Crystal	Space group	Method	Near-Fermi-level density of states (DOS, window half-width ≈ 0.2 eV) [states/eV per atom]	Average electron speed at the Fermi level [10⁵ m/s]	Spin polarization near EF [%]	Largest single-site spin moment (m_max) [Bohr magnetons]
VAl₂Ge	P4/mmm	PBE	0.587	4.047	1.82	1.194